DFT results

AgUF6 (R-3) was studied in r2SCAN+U, where its electron effective mass m* equals 6.80 m_0.

Au2CsI8U (C2/m) was studied in r2SCAN+rVV10, where its occupation n_5p per Cs atom equals 6.0, its occupied Cs 5p band centre relative to the VBM equals -7.70 eV, its occupation n_5d per Au atom equals 9.7, its occupied Au 5d band centre relative to the VBM equals -2.61 eV, its occupation n_6d per U atom equals 2.7 and its occupation n_5f per U atom equals 2.9.

NSbSe (P21/c) was studied in r2SCAN+rVV10 shifted to the HSE06 gap, where its calculated absorption onset relative to the band gap equals 0.41 eV, its photon energy at which the direct absorption coefficient reaches 10 μm⁻¹ equals 2.42 eV, its absorption coefficient at 589 nm from direct transitions equals 0.00 per μm and its limiting efficiency of a 0.5-micrometre-thick solar cell based on the direct absorption spectrum equals 14.3 %.

Within r2SCAN+rVV10, C28H32NiP2S2 (P-1) is found to have an occupation n_3d per Ni atom of 8.8, an occupied Ni 3d band centre relative to the VBM of -1.31 eV, an occupation n_2p per C atom of 3.2, an occupation n_3p per P atom of 2.9, an occupation n_1s per H atom of 0.7 and an occupied H 1s band centre relative to the VBM of -6.40 eV.

IrSbSc (Pnma) was studied in r²SCAN, where its average Bader charge of Sc equals 1.62 e, its average Bader charge of Ir equals -1.67 e and its average Bader charge of Sb equals 0.05 e.

Within r2SCAN+U, Tutton salt Cs2Cr(SO4)2·6H2O is found to have a μ_0M of 0.13 T.

As3Fe2P (Pm) was studied in HSE06, where its calculated band gap equals 1.24 eV.

C22H16O (P-1) was studied in r2SCAN+rVV10 shifted to the HSE06 gap, where its long-wavelength index of refraction equals 1.96, its ε_∞ equals 3.85, its index of refraction n for 589 nm light equals 2.14, its optical anisotropy Δn in the long-wavelength limit equals 0.558, its double refraction for 589 nm light equals 0.850 and its photon energy at which the direct absorption coefficient reaches 1 μm⁻¹ equals 2.73 eV.